Ti3Mo (Immm) by r²SCAN → elastic constant (C44) 51.4 GPa, elastic constant (C55) 57.8 GPa, elastic constant (C66) 48.0 GPa
MAB phase manganese aluminium boride by r²SCAN → elastic constant (C11) 381 GPa, elastic constant (C12) 97.1 GPa, elastic constant (C13) 40.8 GPa, elastic constant (C22) 315 GPa, elastic constant (C23) 63.2 GPa, elastic constant (C33) 197 GPa